Computed values

C5H4MnN2O5 (space group P21) by HSE06 -> theoretical direct band gap 3.55 eV
lithium barium protactinium fluoride (Li2BaPaF8) (space group I-4) by r2SCAN -> μ_Pa 0.82 μB
rubidium germanide (RbGe) (space group P-43n) by r2SCAN -> average QTAIM charge of Rb 0.73 e, average QTAIM charge of Ge -0.73 e
Ge2Te2S (space group Cmc21) by r²SCAN+rVV10 -> avg. Bader vol. (Ge) 18.6 Å3, avg. Bader vol. (Te) 32.4 Å3, avg. Bader vol. (S) 25.9 Å3
HfZrMoPd intermetallic (space group P4mm) by r2SCAN -> minimum Hf–Mo interatomic distance 2.84 angstrom, minimum Zr–Mo interatomic distance 2.84 angstrom, minimum Hf–Pd interatomic distance 2.89 angstrom
europium germanide (EuGe3) (space group P63/mmc) by r2SCAN -> plasma frequency 5.22 eV, root-mean-square Fermi velocity 7.16 ×10⁵ m/s, bulk resistivity × electron mean free path 14.6 ×10⁻¹⁶ Ω m², minimum plasma frequency 2.47 eV, maximum Drude plasma frequency 8.34 eV, resistivity × MFP along the best axis 6.44 ×10⁻¹⁶ Ω m²
C14H12N2O (space group P-1) by r²SCAN+rVV10 -> occupation n_2p per C atom 2.8, mean energy of the filled carbon 2p states measured from the valence band edge -5.02 eV, occupation n_1s per H atom 0.7, mean energy of the filled hydrogen 1s states measured from the valence band edge -5.85 eV, occupation n_2p per O atom 4.3, mean energy of the filled oxygen 2p states measured from the valence band edge -6.13 eV
hafnium manganese antimonide (Hf6MnSb2) (space group P-62m), 121Sb Mössbauer spectrum by r2SCAN -> isomer shift (IS) at the Sb site relative to InSb 2.38 mm/s, Sb quadrupole coupling constant 0.25 mm/s, Vzz(Sb) -0.58 ×10²¹ V/m², electric field gradient asymmetry η at the antimony nucleus 0.29
Ba4TaP4 (space group P42/nmc) by r²SCAN+rVV10 -> magnetisation μ0M 0.038 T, spin polarization at EF 55 %
VRuRh6 (space group P4/mmm) by r2SCAN -> Re(ε) at 633 nm -26, dielectric loss factor ε″ at 633 nm wavelength 51
BeSeO4·4H2O (space group Cmce) by r²SCAN+rVV10 -> minimum H–O interatomic distance 0.99 angstrom, minimum Be–O interatomic distance 1.60 angstrom, minimum Se–O interatomic distance 1.65 angstrom
Ca2RhSn8 intermetallic (space group P4/mmm) by r2SCAN -> theoretical band-gap energy 0.0 eV